LDA run on ZrNiGe2 [Pmn21], (100) surface, 5.9 Å film finished: density of states within about 0.2 eV of the Fermi energy = 0.527 states/eV per atom
PW91 run on CsCl-type CuY finished: density of states within about 0.2 eV of the Fermi energy = 0.565 states/eV per atom, mean carrier speed at the Fermi energy = 6.023 10⁵ m/s
LDA run on FeCo(010) surface [Cmmm, No. 65], 8.0 Å thick film finished: density of states within about 0.2 eV of the Fermi energy = 0.907 states/eV per atom, spin polarization near the Fermi level = -70.20 %, maximum atom-resolved spin moment = 2.898 Bohr magnetons
PBEsol run on ZrNiAl [P-62m] finished: density of states within about 0.2 eV of the Fermi energy = 0.531 states/eV per atom
PBEsol run on GaRhTh(10-10) surface [P-62m, No. 189], 6.1 Å thick film (remark: doubtful) finished: density of states within about 0.2 eV of the Fermi energy = 0.680 states/eV per atom
PBEsol run on Pt3Ti, (111)-oriented film, film thickness ~9 Å finished: density of states within about 0.2 eV of the Fermi energy = 0.502 states/eV per atom
r2SCAN run on Au4Cr(110) surface [I4/m, No. 87], 13.9 Å thick film finished: density of states within about 0.2 eV of the Fermi energy = 0.361 states/eV per atom, spin polarization near the Fermi level = 28.34 %, maximum atom-resolved spin moment = 3.938 Bohr magnetons
optB88-vdW run on NbZr2CN2 [Imm2, No. 44] finished: density of states within about 0.2 eV of the Fermi energy = 0.330 states/eV per atom
PBE run on ordered Hf0.5Ti0.5GeSi(110) surface [F222, No. 22], 6.5 Å thick film finished: density of states within about 0.2 eV of the Fermi energy = 0.439 states/eV per atom
PBEsol run on SnZrSe4 [P2/m, No. 10], freestanding sheet, thickness of 2 layers finished: density of states within about 0.2 eV of the Fermi energy = 0.237 states/eV per atom
PBE run on Ag2ScLi2(110) surface [C2/m, No. 12], 10.4 Å thick film finished: density of states within about 0.2 eV of the Fermi energy = 0.566 states/eV per atom
rev-vdW-DF2 run on ZnPdTi2 [P4/mmm, No. 123] finished: density of states within about 0.2 eV of the Fermi energy = 1.038 states/eV per atom, mean carrier speed at the Fermi energy = 2.746 10⁵ m/s
PBE run on WCrN2 [I4mm], (110) surface, 3.9 Å film (remark: doubtful: the k-mesh, or the interpolation on it, may be too coarse) finished: density of states within about 0.2 eV of the Fermi energy = 0.504 states/eV per atom
vdW-DF-cx run on PtGe2 [Pnnm, No. 58] finished: density of states within about 0.2 eV of the Fermi energy = 0.353 states/eV per atom
r2SCAN run on Ga4YLi(11-20) surface [P-6m2, No. 187], 6.5 Å thick film finished: density of states within about 0.2 eV of the Fermi energy = 0.570 states/eV per atom
PBEsol run on NiAs-type NiTe [P63/mmc], (10-10) surface, 10.3 Å film finished: density of states within about 0.2 eV of the Fermi energy = 0.604 states/eV per atom